Simulation summary

crystal, space group, theory, result
Br6 Ge1 Sn2, P-3m1, r²SCAN+rVV10, conduction-band effective mass parallel to the ab plane 0.34 m_0
C4H10Cl2FeN2, C2/c, r²SCAN+rVV10, me* at 2° from the ab-plane normal 2.8 m_0; me*[010] 19 m_0; electron effective mass me* at 2° from a 29 m_0
Bi2 Ca1 Cs2 Eu1, P-4m2, r²SCAN+rVV10, conduction-band effective mass parallel to the ab plane 0.24 m_0; electron effective mass along [001] 0.30 m_0
Zn3TeO6, C2/c, r2SCAN, effective electron mass at 4° to the [10−1] direction 0.27 m_0; me*[010] 0.29 m_0; effective electron mass at 29° to the [101] direction 0.30 m_0